compound & symmetry & method & result \\
\hline
Co$_5$Al$_6$ & Immm, orthorhombic & r²SCAN & first-neighbor distance r(Co–Al) 2.43 Å \\
LaHfO2N & I212121 & r²SCAN & first-neighbor distance r(Hf–N) 2.07 Å; first-neighbor distance r(Hf–O) 2.12 Å; first-neighbor distance r(La–O) 2.44 Å \\
HfTiFe$_2$Ir$_2$Al$_2$ & P-4m2, tetragonal & r²SCAN & first-neighbor distance r(Fe–Al) 2.59 Å; first-neighbor distance r(Ir–Al) 2.59 Å; first-neighbor distance r(Ti–Fe) 2.59 Å; first-neighbor distance r(Ti–Ir) 2.59 Å; first-neighbor distance r(Hf–Ir) 2.65 Å \\
ZrV$_2$Ni$_4$As$_4$ & Pm, monoclinic & r²SCAN & first-neighbor distance r(Ni–As) 2.29 Å; first-neighbor distance r(V–As) 2.46 Å; first-neighbor distance r(Zr–As) 2.69 Å \\
SrIrPtAl2 & P4/nmm & r²SCAN & first-neighbor distance r(Ir–Al) 2.47 Å; first-neighbor distance r(Pt–Al) 2.54 Å; first-neighbor distance r(Sr–Ir) 3.26 Å \\
BiInTa2O8 & P-1 & r²SCAN & first-neighbor distance r(Ta–O) 1.89 Å; first-neighbor distance r(In–O) 2.10 Å; first-neighbor distance r(Bi–O) 2.21 Å \\
Cs$_3$CeNd$_2$S$_6$ & C2/m, monoclinic & r²SCAN+rVV10 & first-neighbor distance r(Nd–S) 2.87 Å; first-neighbor distance r(Ce–S) 2.88 Å; first-neighbor distance r(Cs–S) 3.49 Å \\
Zn4AsNI2 & I-4 & r²SCAN & first-neighbor distance r(Zn–N) 1.92 Å; first-neighbor distance r(Zn–As) 2.36 Å; first-neighbor distance r(Zn–I) 2.92 Å \\
VAu$_8$Al$_2$ & Cm, monoclinic & r²SCAN & first-neighbor distance r(Au–Al) 2.56 Å; first-neighbor distance r(V–Au) 2.78 Å \\
Mg4Rh5In & P4/mmm & r²SCAN & first-neighbor distance r(Mg–Rh) 2.68 Å; first-neighbor distance r(Rh–In) 2.73 Å \\
SbO(PO$_4$) & C2/c, monoclinic & r²SCAN & first-neighbor distance r(P–O) 1.53 Å; first-neighbor distance r(Sb–O) 1.91 Å \\
MnAuZn$_2$ & I-4m2, tetragonal & r²SCAN & first-neighbor distance r(Au–Zn) 2.73 Å; first-neighbor distance r(Mn–Au) 2.73 Å; first-neighbor distance r(Mn–Zn) 2.73 Å \\
Ti$_4$C$_3$Bi & R-3m, rhombohedral & r²SCAN & first-neighbor distance r(Ti–C) 2.07 Å; first-neighbor distance r(Ti–Bi) 3.11 Å \\
UNpO$_4$ & R-3m, rhombohedral & r²SCAN+U & first-neighbor distance r(Np–O) 2.36 Å; first-neighbor distance r(U–O) 2.36 Å \\
Y$_4$NiS$_3$ & P2/c, monoclinic & r²SCAN & first-neighbor distance r(Y–Ni) 2.70 Å; first-neighbor distance r(Y–S) 2.75 Å \\
La2Au3Al4Sb & P-4m2 & r²SCAN & first-neighbor distance r(Au–Al) 2.46 Å; first-neighbor distance r(Al–Sb) 2.72 Å; first-neighbor distance r(La–Al) 3.41 Å \\